First-principles data

At the a collision-limit estimate on ωB97M-V//PBE0-D3(BJ) level, the gas-phase reaction CoCl3 → CoCl2 + Cl (remark: not checked against measurements) shows a log10 of the upper limit to the high-pressure-limit rate constant (s⁻¹) at 200 °C of -1.5, a log10 of the upper limit to the high-pressure-limit rate constant (s⁻¹) at 300 °C of 1.5 and a log10 of the upper limit to the high-pressure-limit rate constant (s⁻¹) at 400 °C of 3.6.
According to a collision-limit estimate on PBE0-D3(BJ), the gas-phase reaction InMe2(CF3) → InMe(CF3) + Me (remark: not checked against measurements) has a log10 of the upper limit to the high-pressure-limit rate constant (s⁻¹) at 200 °C of -11.0, a log10 of the upper limit to the high-pressure-limit rate constant (s⁻¹) at 300 °C of -6.0 and a log10 of the upper limit to the high-pressure-limit rate constant (s⁻¹) at 400 °C of -2.5.
At the a collision-limit estimate on r²SCAN-D4//PBE0-D3(BJ) level, the gas-phase reaction Ru(hfac)2 → Ru(hfac) + hfac (hfac: hexafluoroacetylacetonato) (remark: not checked against measurements; a ground state's spin is unsure) shows a log10 of the upper limit to the high-pressure-limit rate constant (s⁻¹) at 200 °C of -29.6, a log10 of the upper limit to the high-pressure-limit rate constant (s⁻¹) at 300 °C of -20.6 and a log10 of the upper limit to the high-pressure-limit rate constant (s⁻¹) at 400 °C of -14.3.
At the a collision-limit estimate on r²SCAN-D4//PBE0-D3(BJ) level, the gas-phase reaction As(NHMe)3 → As(NHMe)2 + NHMe (remark: not checked against measurements) shows a log10 of the upper limit to the high-pressure-limit rate constant (s⁻¹) at 200 °C of -7.5, a log10 of the upper limit to the high-pressure-limit rate constant (s⁻¹) at 300 °C of -2.7 and a log10 of the upper limit to the high-pressure-limit rate constant (s⁻¹) at 400 °C of 0.6.
At the a collision-limit estimate on r²SCAN-D4//PBE0-D3(BJ) level, the gas-phase reaction Ir(allyl)(CO)2 → Ir(allyl)(CO) + CO (remark: not checked against measurements) shows a log10 of the upper limit to the high-pressure-limit rate constant (s⁻¹) at 200 °C of -11.4, a log10 of the upper limit to the high-pressure-limit rate constant (s⁻¹) at 300 °C of -6.3 and a log10 of the upper limit to the high-pressure-limit rate constant (s⁻¹) at 400 °C of -2.6.
At the a collision-limit estimate on ωB97M-V//PBE0-D3(BJ) level, the gas-phase reaction MoCl5(NiPr2) → MoCl5 + NiPr2 (remark: not checked against measurements; unsure, as CCSD(T) disagrees; spin-contaminated) shows a log10 of the upper limit to the high-pressure-limit rate constant (s⁻¹) at 200 °C of 11.3 and a log10 of the upper limit to the high-pressure-limit rate constant (s⁻¹) at 300 °C of 12.8.
At the a collision-limit estimate on CCSD(T)//PBE0-D3(BJ) level, the gas-phase reaction [Al(OMe)3]2 → 2 Al(OMe)3 (remark: not checked against measurements) shows a log10 of the upper limit to the high-pressure-limit rate constant (s⁻¹) at 200 °C of -10.1, a log10 of the upper limit to the high-pressure-limit rate constant (s⁻¹) at 300 °C of -5.0 and a log10 of the upper limit to the high-pressure-limit rate constant (s⁻¹) at 400 °C of -1.3.
According to a collision-limit estimate on ωB97M(2)//PBE0-D3(BJ), the gas-phase reaction GaMe2 → GaMe + Me (remark: not checked against measurements) has a log10 of the upper limit to the high-pressure-limit rate constant (s⁻¹) at 200 °C of 1.1, a log10 of the upper limit to the high-pressure-limit rate constant (s⁻¹) at 300 °C of 3.8 and a log10 of the upper limit to the high-pressure-limit rate constant (s⁻¹) at 400 °C of 5.8.